Simulation summary

| Formula | Space group | Functional | Result |
|---|---|---|---|
| YMg3P3 | P63/mmc | r2SCAN | me* (∥ ab) 0.37 m₀; electron mass parallel to the c-axis 1.9 m₀ |
| SrN₃F | P2₁/m, No. 11 | r2SCAN | electron mass 19° off the a-axis 0.83 m₀; effective mass of electrons along the crystallographic b axis 2.0 m₀; electron effective mass at 19° from the normal to the ab plane 2.6 m₀ |
| InGaSnF₆ (indium gallium tin fluoride) | P3m1, No. 156 | r2SCAN+rVV10 | me* (∥ ab) 0.65 m₀; electron mass parallel to the c-axis 0.82 m₀ |
| Sr₃P₂O₈ | P2₁/c, No. 14 | r2SCAN | electron effective mass at 13° from the normal to the ab plane 0.53 m₀; electron mass 13° off the a-axis 0.57 m₀; effective mass of electrons along the crystallographic b axis 0.59 m₀ |
| SrTeO4 | C2/c | r2SCAN | electron mass parallel to the c-axis 0.40 m₀; effective mass of electrons along the crystallographic b axis 0.47 m₀; effective electron mass along a* 0.63 m₀ |
| NaB(OH)4 | P21/c | r2SCAN+rVV10 | electron effective mass along an axis tilted 5 degrees from [101] 0.54 m₀; effective mass of electrons along the crystallographic b axis 0.55 m₀; electron effective mass along an axis tilted 8 degrees from [101̄] 0.58 m₀ |
| CdMgTeSe | I2₁2₁2₁, No. 24 | r2SCAN+rVV10 | electron mass parallel to the c-axis 0.18 m₀; electron effective mass along a 0.19 m₀; effective mass of electrons along the crystallographic b axis 0.19 m₀ |
| Rb₃SmY₂S₆ (rubidium samarium yttrium sulfide) | C2/m, No. 12 | r2SCAN+rVV10 | electron effective mass along a 0.51 m₀; effective mass of electrons along the crystallographic b axis 0.51 m₀; me* (⊥ ab) 0.69 m₀ |
| Ga₂ZnGeN₄ | I4̄2m, No. 121 | r2SCAN | me* (∥ ab) 0.19 m₀; electron mass parallel to the c-axis 0.18 m₀ |
| rhombohedral ZrCoF₆ | - | r2SCAN+U | me* (∥ ab) 42 m₀; electron mass parallel to the c-axis 25 m₀ |
| C7H4N3OTl | P21/c | r2SCAN+rVV10 | effective mass of electrons along the crystallographic b axis 1.7 m₀; electron mass 3° off the a-axis 3.4 m₀; electron effective mass at 3° from the normal to the ab plane 41 m₀ |
| BaIn₄Se₇ (barium indium selenide) | Pmn2₁, No. 31 | r2SCAN+rVV10 | electron effective mass along a 0.16 m₀; effective mass of electrons along the crystallographic b axis 0.22 m₀; electron mass parallel to the c-axis 0.27 m₀ |
| Ba2MgIn2As4 | C2/m | r2SCAN+rVV10 | effective mass of electrons along the crystallographic b axis 0.21 m₀; electron effective mass along an axis tilted 30 degrees from [101] 0.23 m₀; electron effective mass along an axis tilted 12 degrees from [101̄] 2.5 m₀ |
| BaSn₃S₄ (barium tin sulfide) | Cmcm, No. 63 | r2SCAN+rVV10 | effective mass of electrons along the crystallographic b axis 0.20 m₀; electron effective mass along a 0.24 m₀; electron mass parallel to the c-axis 1.0 m₀ |
| SnRbCsSe₂S | C2/m, No. 12 | r2SCAN+rVV10 | electron effective mass along an axis tilted 11 degrees from [101̄] 0.41 m₀; effective mass of electrons along the crystallographic b axis 0.50 m₀; electron effective mass along an axis tilted 12 degrees from [101] 0.70 m₀ |
| BiIn₂Se₄ (bismuth indium selenide) | I4/m, No. 87 | r2SCAN+rVV10 | me* (∥ ab) 2.7 m₀; electron mass parallel to the c-axis 3.1 m₀ |